Calculated properties

[PET-MAD-S 1.6 (machine-learned potential)] marcasite-type RuAs2 in Pnnm: B_0 = 145 GPa
[vdW-DF-cx] Ge in P43212: B_0 = 63 GPa [experimental value: bulk modulus = 76 GPa (Ge-III, st12, pressure derivative fixed at 5, compression)]
[PET-OMat-S (machine-learned potential)] monoclinic ordered PdGe0.5Si0.5 in P21: B_0 = 107 GPa
[SevenNet-0 (machine-learned potential)] hexagonal PbNi4BaSi2 in P-6m2: B_0 = 68 GPa
[PBE] rhombohedral Co3IrGeSi3 in R3: B_0 = 209 GPa
[SevenNet-0 (machine-learned potential)] Ga2AlNP2 in Imm2: B_0 = 83 GPa
[SevenNet-0 (machine-learned potential)] rhombohedral AlFeLa2O6 in R-3: B_0 = 160 GPa
[SevenNet-l3i5 (machine-learned potential)] cubic ordered Ba0.5Sr0.5HfO3 in Fm-3m: B_0 = 161 GPa